niobium cobalt phosphide (NbCoP) (space group P31m, No. 157)
functional: r²SCAN
a: 6.032 Å
lattice constant c: 3.631 Å

MgYRh4Sb2 (space group R-3m), (11-20) surface, 8.9 Å film
functional: r²SCAN
work function φ: 4.0 eV